Simulation summary

- RaCaScSbO$_6$ [F$\bar{4}$3m]: r²SCAN-L calculated band gap E$_g$ 3.79 eV
- BiAs$_3$Se$_6$ [P2$_1$/m]: HSE06 calculated band gap E$_g$ 1.01 eV
- AuAl [P4/nmm]: r²SCAN+SOC calculated band gap E$_g$ 0.00 eV; vs lab value: AuAl (phase not stated): band gap = 0 eV (metallic, no gap)
- Zr$_4$InC$_2$S [P$\bar{6}$m2]: HISS calculated band gap E$_g$ 0.00 eV
- TlHgInBrCl5 [P1]: HSE06 calculated band gap E$_g$ 3.58 eV
- antiferroelectric KCN(0 0 1) surface, 15.8 Å thick layer: PBEsol+D3(BJ) calculated band gap E$_g$ 4.56 eV
- K$_2$Ti$_2$O$_5$ (potassium titanium oxide) [C2/m]: HSE06 calculated band gap E$_g$ 5.18 eV
- TiWMoAl intermetallic [F$\bar{4}$3m]: SOGGA calculated band gap E$_g$ 0.00 eV
- Ag5Sn [C2/m]: HSE06 calculated band gap E$_g$ 0.00 eV
- Ba$_2$AuO$_2$Br [R$\bar{3}$m]: HSE06 calculated band gap E$_g$ 3.55 eV
- LaPt$_4$CuGa$_2$ intermetallic [R$\bar{3}$m], (11$\bar{2}$0) facet, 6.4 Å thick layer: r2SCAN calculated band gap E$_g$ 0.00 eV
- ordered Ga$_{0.5}$Al$_{0.5}$Sb(1 0 0) surface [Pmn2$_1$], 13.0 Å thick layer: HSEsol+SOC calculated band gap E$_g$ 1.13 eV